Computed values

Crystal, System, Functional, Remark, Result
isolated neutral V–Y atom pair, "lowest electronic state found, classical scattering by the repulsive part of the potential, by centre-of-mass energy", scalar-relativistic PBE0, not checked against measurements, σ_MT(E = 100 eV) 3.87 Å²; σ_MT(E = 300 eV) 2.43 Å²; σ_MT(E = 1000 eV) 1.31 Å²; σ_MT(E = 3000 eV) 0.649 Å²
homonuclear pair of neutral ruthenium atoms in isolation, "lowest electronic state found, classical scattering by the repulsive part of the potential, by centre-of-mass energy", scalar-relativistic PBE0, not checked against measurements, σ_MT(E = 100 eV) 4.40 Å²; σ_MT(E = 300 eV) 2.99 Å²; σ_MT(E = 1000 eV) 1.78 Å²; σ_MT(E = 3000 eV) 0.967 Å²
isolated neutral Al–Au atom pair, "lowest electronic state found, classical scattering by the repulsive part of the potential, by centre-of-mass energy", scalar-relativistic Hartree-Fock, not checked against measurements, σ_MT(E = 100 eV) 4.01 Å²; σ_MT(E = 300 eV) 2.48 Å²; σ_MT(E = 1000 eV) 1.28 Å²; σ_MT(E = 3000 eV) 0.645 Å²
an isolated pair of neutral Cs and Au atoms, "lowest electronic state found, classical scattering by the repulsive part of the potential, by centre-of-mass energy", scalar-relativistic PBE0, not checked against measurements, σ_MT(E = 100 eV) 5.89 Å²; σ_MT(E = 300 eV) 3.92 Å²; σ_MT(E = 1000 eV) 2.30 Å²; σ_MT(E = 3000 eV) 1.29 Å²
isolated neutral Ta–Tl atom pair, "lowest electronic state found, classical scattering by the repulsive part of the potential, by centre-of-mass energy", scalar-relativistic Hartree-Fock, not checked against measurements, σ_MT(E = 100 eV) 5.95 Å²; σ_MT(E = 300 eV) 3.84 Å²; σ_MT(E = 1000 eV) 2.26 Å²; σ_MT(E = 3000 eV) 1.32 Å²
an isolated pair of neutral Mg and As atoms, "lowest electronic state found, classical scattering by the repulsive part of the potential, by centre-of-mass energy", scalar-relativistic CCSD(T), "not checked against measurements; less sure, as one determinant describes the pair poorly", σ_MT(E = 100 eV) 3.08 Å²; σ_MT(E = 300 eV) 1.78 Å²; σ_MT(E = 1000 eV) 0.885 Å²; σ_MT(E = 3000 eV) 0.404 Å²
isolated neutral N–P atom pair, "lowest electronic state found, classical scattering by the repulsive part of the potential, by centre-of-mass energy", scalar-relativistic r2SCAN, not checked against measurements, σ_MT(E = 100 eV) 2.01 Å²; σ_MT(E = 300 eV) 1.04 Å²; σ_MT(E = 1000 eV) 0.428 Å²; σ_MT(E = 3000 eV) 0.165 Å²
isolated neutral Ge–Nb atom pair, "lowest electronic state found, classical scattering by the repulsive part of the potential, by centre-of-mass energy", scalar-relativistic r2SCAN, not checked against measurements, σ_MT(E = 100 eV) 4.36 Å²; σ_MT(E = 300 eV) 2.70 Å²; σ_MT(E = 1000 eV) 1.45 Å²; σ_MT(E = 3000 eV) 0.783 Å²
isolated neutral Al–La atom pair, "lowest electronic state found, classical scattering by the repulsive part of the potential, by centre-of-mass energy", scalar-relativistic MP2, not checked against measurements, σ_MT(E = 100 eV) 4.54 Å²; σ_MT(E = 300 eV) 2.51 Å²; σ_MT(E = 1000 eV) 1.23 Å²; σ_MT(E = 3000 eV) 0.584 Å²
isolated neutral O–Si atom pair, "lowest electronic state found, classical scattering by the repulsive part of the potential, by centre-of-mass energy", scalar-relativistic LDA, not checked against measurements, σ_MT(E = 100 eV) 2.00 Å²; σ_MT(E = 300 eV) 1.05 Å²; σ_MT(E = 1000 eV) 0.439 Å²; σ_MT(E = 3000 eV) 0.173 Å²
isolated neutral Cr–Hg atom pair, "lowest electronic state found, classical scattering by the repulsive part of the potential, by centre-of-mass energy", scalar-relativistic PBE0, not checked against measurements, σ_MT(E = 100 eV) 4.68 Å²; σ_MT(E = 300 eV) 2.87 Å²; σ_MT(E = 1000 eV) 1.61 Å²; σ_MT(E = 3000 eV) 0.878 Å²
isolated neutral N–As atom pair, "lowest electronic state found, classical scattering by the repulsive part of the potential, by centre-of-mass energy", scalar-relativistic CCSD(T), "not checked against measurements; less sure, as one determinant describes the pair poorly", σ_MT(E = 1000 eV) 0.629 Å²; σ_MT(E = 3000 eV) 0.275 Å²
isolated neutral P–W atom pair, "lowest electronic state found, classical scattering by the repulsive part of the potential, by centre-of-mass energy", scalar-relativistic r2SCAN, not checked against measurements, σ_MT(E = 100 eV) 3.99 Å²; σ_MT(E = 300 eV) 2.47 Å²; σ_MT(E = 1000 eV) 1.29 Å²; σ_MT(E = 3000 eV) 0.661 Å²
isolated neutral F–Sb atom pair, "lowest electronic state found, classical scattering by the repulsive part of the potential, by centre-of-mass energy", scalar-relativistic MP2, not checked against measurements, σ_MT(E = 100 eV) 3.24 Å²; σ_MT(E = 300 eV) 1.96 Å²; σ_MT(E = 1000 eV) 0.959 Å²; σ_MT(E = 3000 eV) 0.445 Å²
an isolated pair of neutral O and Ta atoms, "lowest electronic state found, classical scattering by the repulsive part of the potential, by centre-of-mass energy", scalar-relativistic Hartree-Fock, not checked against measurements, σ_MT(E = 100 eV) 2.74 Å²; σ_MT(E = 300 eV) 1.72 Å²; σ_MT(E = 1000 eV) 0.910 Å²; σ_MT(E = 3000 eV) 0.442 Å²
isolated neutral Sc–Kr atom pair, "lowest electronic state found, classical scattering by the repulsive part of the potential, by centre-of-mass energy", scalar-relativistic LDA, not checked against measurements, σ_MT(E = 100 eV) 4.26 Å²; σ_MT(E = 300 eV) 2.49 Å²; σ_MT(E = 1000 eV) 1.22 Å²; σ_MT(E = 3000 eV) 0.595 Å²
isolated neutral Sb–Pt atom pair, "lowest electronic state found, classical scattering by the repulsive part of the potential, by centre-of-mass energy", scalar-relativistic r2SCAN, not checked against measurements, σ_MT(E = 100 eV) 5.68 Å²; σ_MT(E = 300 eV) 3.79 Å²; σ_MT(E = 1000 eV) 2.19 Å²; σ_MT(E = 3000 eV) 1.24 Å²
isolated neutral He–Ir atom pair, "lowest electronic state found, classical scattering by the repulsive part of the potential, by centre-of-mass energy", scalar-relativistic r2SCAN, not checked against measurements, σ_MT(E = 100 eV) 1.67 Å²; σ_MT(E = 300 eV) 0.906 Å²; σ_MT(E = 1000 eV) 0.398 Å²; σ_MT(E = 3000 eV) 0.160 Å²
isolated neutral La–W atom pair, "lowest electronic state found, classical scattering by the repulsive part of the potential, by centre-of-mass energy", scalar-relativistic r2SCAN, not checked against measurements, σ_MT(E = 100 eV) 5.48 Å²; σ_MT(E = 300 eV) 3.69 Å²; σ_MT(E = 1000 eV) 2.17 Å²; σ_MT(E = 3000 eV) 1.23 Å²
an isolated pair of neutral H and B atoms, "lowest electronic state found, classical scattering by the repulsive part of the potential, by centre-of-mass energy", scalar-relativistic Hartree-Fock, not checked against measurements, σ_MT(E = 100 eV) 0.359 Å²; σ_MT(E = 300 eV) 0.109 Å²; σ_MT(E = 1000 eV) 0.0223 Å²
isolated neutral B–Ne atom pair, "lowest electronic state found, classical scattering by the repulsive part of the potential, by centre-of-mass energy", scalar-relativistic ωB97M-V, not checked against measurements, σ_MT(E = 100 eV) 1.28 Å²; σ_MT(E = 300 eV) 0.671 Å²; σ_MT(E = 1000 eV) 0.246 Å²; σ_MT(E = 3000 eV) 0.0793 Å²
isolated neutral F–W atom pair, "lowest electronic state found, classical scattering by the repulsive part of the potential, by centre-of-mass energy", scalar-relativistic MP2, not checked against measurements, σ_MT(E = 100 eV) 2.89 Å²; σ_MT(E = 300 eV) 1.80 Å²; σ_MT(E = 1000 eV) 0.968 Å²; σ_MT(E = 3000 eV) 0.479 Å²
isolated neutral Pd–Hf atom pair, "lowest electronic state found, classical scattering by the repulsive part of the potential, by centre-of-mass energy", scalar-relativistic ωB97M-V, not checked against measurements, σ_MT(E = 100 eV) 4.84 Å²; σ_MT(E = 300 eV) 3.24 Å²; σ_MT(E = 1000 eV) 1.93 Å²; σ_MT(E = 3000 eV) 1.10 Å²
isolated neutral Ne–Hf atom pair, "lowest electronic state found, classical scattering by the repulsive part of the potential, by centre-of-mass energy", scalar-relativistic Hartree-Fock, not checked against measurements, σ_MT(E = 100 eV) 3.30 Å²; σ_MT(E = 300 eV) 1.94 Å²; σ_MT(E = 1000 eV) 1.02 Å²; σ_MT(E = 3000 eV) 0.504 Å²